Computed values

Within transition-state theory on HSE06-D3(BJ)//r2SCAN+rVV10 with a ωB97M-V cluster correction, the reaction Ge2H6(g) + Cl* → GeH3* + GeH3Cl(g) (exchange with a surface group; the two bonds swap partners) at a surface Si atom that is rebonded to a step on stepped Cl-covered Si(001)-(2×1) with SB steps of the rebonded type (4.73 nm² cell) (remark: not checked against measurements) is found to have a common logarithm of the barrier-crossing frequency per free site, in s⁻¹, from the gas at 1 Torr and 400 °C of -13.2, a common logarithm of the barrier-crossing frequency per free site, in s⁻¹, from the gas at 1 Torr and 600 °C of -9.8, a common logarithm of the barrier-crossing frequency per free site, in s⁻¹, from the gas at 1 Torr and 800 °C of -7.6, a common logarithm of the barrier-crossing frequency per free site, in s⁻¹, from the gas at 1 Torr and 1000 °C of -6.0, a log10 k_ads→TS (k in s⁻¹) at 400 °C of -5.0 and a log10 k_ads→TS (k in s⁻¹) at 600 °C of -1.1.
The ligand transfer F* + SiHCl(CH3)2 → Cl* + SiHF(CH3)2, which hands Cl to a top La atom (originally bonded to 9 F) on LaF₃ (0001) (1.33 nm² cell) was studied in transition-state theory on r2SCAN+rVV10 (remark: this method missed its lab check on barriers), where its log10 of the gas-surface reaction rate per open site in s⁻¹ at 1 Torr and 150 °C, gas phase as the initial state equals -0.4, its log10 of the gas-surface reaction rate per open site in s⁻¹ at 1 Torr and 250 °C, gas phase as the initial state equals -0.3, its log10 of the gas-surface reaction rate per open site in s⁻¹ at 1 Torr and 350 °C, gas phase as the initial state equals -0.3, its log10 k_ads→TS (s⁻¹) at 150 °C, adsorbed state as reactant equals 5.1, its log10 k_ads→TS (s⁻¹) at 250 °C, adsorbed state as reactant equals 6.4 and its log10 k_ads→TS (s⁻¹) at 350 °C, adsorbed state as reactant equals 7.3.